First-principles data

We ran DFT (PBE) on RhCo₃ (Cmmm) and found that its longest center-to-vertex distance in the Rh coordination polyhedron is 2.592 Å. When Ru₁₁Rh (Amm2) ((010) in-plane biaxial strain of -2.4%) is calculated with DFT (r2SCAN), the longest center-to-vertex distance in the Rh coordination polyhedron is 2.750 Å and the strain component in the direction normal to (010) is 1.749 %. When Ta₃Ru₂Rh₂Co₅ (Pmm2) ((001) in-plane biaxial strain of -1.5%) is calculated with DFT (PBE), the longest center-to-vertex distance in the Rh coordination polyhedron is 2.704 Å and the strain component in the direction normal to (001) is 1.599 %. When Fe₂RhCo (Cmcm) ((001) in-plane biaxial strain of -1.5%) is calculated with DFT (PBE), the longest center-to-vertex distance in the Rh coordination polyhedron is 2.910 Å and the strain component in the direction normal to (001) is 1.242 %. We ran DFT (PBE) on RuRhCo₂ (C2/m) ((100) in-plane biaxial strain of -1%) and found that its longest center-to-vertex distance in the Rh coordination polyhedron is 2.604 Å and its strain component in the direction normal to (100) is 0.485 %. When RhCo₁₁ (Pmm2) ((100) in-plane biaxial strain of +3%) is calculated with DFT (PBEsol), the longest center-to-vertex distance in the Rh coordination polyhedron is 2.577 Å and the strain component in the direction normal to (100) is -2.080 %. When Ru₂Rh (Cmcm) ((100) in-plane biaxial strain of -3%) is calculated with DFT (r2SCAN) (remark: doubtful), the longest center-to-vertex distance in the Rh coordination polyhedron is 2.763 Å. When PtRh₂Ni₃Al₆ (Pmm2) ((100) in-plane biaxial strain of +3%) is calculated with DFT (PBEsol), the longest center-to-vertex distance in the Rh coordination polyhedron is 3.122 Å and the strain component in the direction normal to (100) is -2.905 %.